DFT results

| Formula | Symmetry | Theory | Result |
|---|---|---|---|
| Rb2CaCe2Se6 | C2/m | r2SCAN+rVV10 | number of electrons in occupied 4p states per Rb atom 6.0; occupied Rb 4p band center relative to the valence band maximum -10.03 eV; number of electrons in occupied 5d states per Ce atom 2.1; number of electrons in occupied 4f states per Ce atom 1.0; occupied Ce 4f band center relative to the valence band maximum -0.39 eV; number of electrons in occupied 4p states per Se atom 4.7 |
| CeRb3S6Tb2 | C2/m | r2SCAN+rVV10 | me* 0.69 m₀ |
| ordered SnTe0.5Se0.5 | R3m | r2SCAN+rVV10 | volume-normalised absorption cross-section of a small spherical particle in water over 400–700 nm 8.0 μm²/μm³; volume-normalised absorption cross-section of a small spherical particle in water over 700–1350 nm 2.2 μm²/μm³ |
| ordered TaNiGe0.5Si0.5 | Pmc21 | DFT (r2SCAN) | 44 component of the elastic stiffness tensor in Voigt notation 80.0 GPa; 55 component of the elastic stiffness tensor in Voigt notation 102 GPa; 66 component of the elastic stiffness tensor in Voigt notation 137 GPa |